| Crystal | Symmetry | Method | n-type doping limit below the conduction band minimum [eV] |
|---|---|---|---|
| Ba3Si2As4 | C2/c, No. 15 | the study of doping limits (r2SCAN+rVV10, against HSE06's band edges) | -0.54 |